First-principles data

LiCrP2O7 in C2
functional: r2SCAN+U shifted to the HSE06 gap
threshold energy for direct absorption of 1 per micrometer: 5.10 eV
calculated offset of the absorption onset above the band gap: 0.03 eV
threshold energy for direct absorption of 10 per micrometer: 6.17 eV
linear absorption coefficient (direct transitions, 589 nm): 0.00 per μm
ideal solar cell efficiency for a 0.5 μm thick absorber with direct absorption only: 0.0 %